## Hf5Sn4 (P6_3/mcm), neutral point defect Sn(Hf) (14-fold site), 36-atom cell
DFT-r2SCAN results
N(E) within ~0.4 eV of E_F: 0.475 states/eV per atom